Computed values

When interstitial Co in CaF2 (space group Fm-3m) is calculated with r2SCAN meta-GGA (remark: a lower state may be missing), the Co local moment for q = +3 (PAW sphere) is 3.13 μB, the Co local moment for q = +2 (PAW sphere) is 2.72 μB, the Co local moment for q = +1 (PAW sphere) is 1.93 μB, the Co local moment for q = 0 (PAW sphere) is 2.29 μB, the Co local moment for q = -1 (PAW sphere) is 1.72 μB and the Co local moment for q = -2 (PAW sphere) is 0.97 μB.